Calculated properties

LiCd₂SbTe [No. 160] / DFT-r2SCAN / density 5.29 g cm⁻³ / cohesive energy of the solid 2.17 eV per atom / DOS at EF 0.009 per eV per atom